Calculated properties

MoTlOI$_4$ (C2), ultrathin sheet, 2 layers thick | TASK (remark: not the ground state) | magnetic moment 0.1 μB/atom
Pb$_2$Sn$_2$HgS$_5$ (Cm) | HISS+SOC | electron effective mass 0.33 m_e
aluminium(II) oxide (AlO) (I4/mmm) | DFT (PBEsol) | elastic constant C11 176.8 GPa | elastic constant C12 212.9 GPa | elastic constant C13 62.59 GPa | elastic constant C33 205.6 GPa | elastic constant C44 45.09 GPa
fluorite-type PtSn$_2$, point defect Nb$_{Sn}$, site fraction 1/16 | DFT (r2SCAN) | density of states within about 0.4 eV of the Fermi level 0.358 states/eV per atom
Y$_5$NiSe$_4$ (I4/m), (100) surface, 8.9 Å thick film | DFT (PBEsol) (remark: doubtful: the average over energy may be far from the value at the Fermi level itself, and can even change the other way) | density of states within about 0.2 eV of the Fermi level 0.737 states/eV per atom
Rb2MnF4 (C2/m), Bi substituting for Mn, 1 in 4 | DFT (r2SCAN) (remark: doubtful) | substitution energy 4.3 eV
IrPdCuGa (F-43m), neutral point defect V$_{Pd}$, 32-atom cell, μ$_i$ = μ$_i$(pure element) | DFT (PBEsol) | formation energy 1.4 eV
In$_5$N$_2$As$_2$Sb (Cm), neutral point defect V$_{As}$ (site 2 of 2), 30-atom supercell | HSE12s | density of states within about 0.4 eV of the Fermi level 0.094 states/eV per atom
FeSi-type ruthenium monosilicide (P2$_1$3), point defect Ca$_{Ru}$, site fraction 1/16 | DFT (r2SCAN) | substitution energy 2.8 eV
ordered In$_{0.375}$Ga$_{0.625}$Te$_{0.125}$Se$_{0.875}$ (P3m1), point defect Hg$_{Ga}$ (site 3 of 5), site fraction 1/15 | PBEsol+D3(BJ) (remark: doubtful: it includes the strain energy of another functional's geometry) | substitution energy 0.7 eV
Mg3Zn4O7 (C2), Cl substituting for O (site 3 of 4), 1 in 14 | DFT (r2SCAN) | substitution energy 3.2 eV
A-type yttrium sesquioxide (P-3m1), (10-11) surface, 5.5 Å thick film | DFT (r2SCAN) | ionization potential 3.0 eV
Ta$_9$Nb$_2$ (C2/m), (110) surface, 8.9 Å thick film | v2-sregTM | density of states within about 0.2 eV of the Fermi level 1.193 states/eV per atom
TiCu3S4 (P-43m), neutral H interstitial, 32-atom cell, from the pure elements | PET-OMat-S (machine-learned potential) | formation energy 0.0 eV
Mg$_4$BeZnS$_4$Se$_2$ (Amm2) | PET-OMat-S+D3(BJ) (machine-learned potential) | formation energy -1.1 eV/atom
IrPt4Pd3 (C2/m), Ag substituting for Pd (next to 4 Pd and 8 Pt), 1 in 12 | DFT (PBEsol) | substitution energy 0.2 eV
K$_3$NbO$_2$SeS (Cm) | SCAN | electron effective mass 1.07 m_e
Sb$_4$CuNiC$_2$S$_4$ (Cm) | PET-OMat-S (machine-learned potential) | volume 19 Å³/atom
LiO (C2/m), Mg substituting for Li, 12.5% Mg | MS2 | net spin moment of the cell 1 μB | largest spin moment on one atom 0.441 μB
Ta$_4$VMn$_5$ (P4/mmm) | DFT (PBEsol) | lowest optical phonon at the zone centre (negative if imaginary) 50.99 cm⁻¹
Co$_6$Hf$_2$ZrSi$_6$ (C2/m), neutral point defect Zr$_{Hf}$, 30-atom cell, μ$_i$ = μ$_i$(pure element) | DFT (r2SCAN) | formation energy -0.3 eV
ordered K$_{0.5}$Na$_{0.5}$CuTe (P-3m1), (11-20) surface, 4.4 Å thick film | DFT (r2SCAN) | surface energy 0.4 J/m2
Ti$_2$PdSi$_2$ (C2/m), point defect Sn$_{Si}$ (next to 3 Pd, 1 Si and 5 Ti), site fraction 1/12 | r2SCAN+SOC | substitution energy 2.1 eV
Cs$_3$Ca$_3$SeI$_8$ (Cm), pair in the far arrangement | hybrid DFT (HSE06) (remark: doubtful: the reference from which the result counts may be unsound) | interaction energy of the pair (negative for attraction) -0.042 eV